Simulation summary

According to HSE12s, Ti4O5 (I4/m) (-2% biaxial strain in the (001) plane) has an elastic strain energy of 13.89 meV per atom and a half-trace of the in-plane stress tensor (compression negative) of -11.90 GPa.